HSE06 on r2SCAN geometries predicts that an H atom (neighbours Zn at 1.69 Å (which has 4 O), Ga at 2.10 Å (4 O); nearest O at 2.20 and 2.25 Å) with the most spin in its sphere at interstitial H (charge 0; as H on metal; nearest metals Zn at 1.7 Å, Ga at 2.1 Å, Zn at 2.8 Å, Ga at 3.2 Å and In at 3.4 Å) in a-InGaZnO4 (cooling rate 3 K/ps) (remark: a learned potential made the glass; this form is never the stable one in HSE06) has a net s spin on the atom (in its PAW sphere) of 0.254 electrons.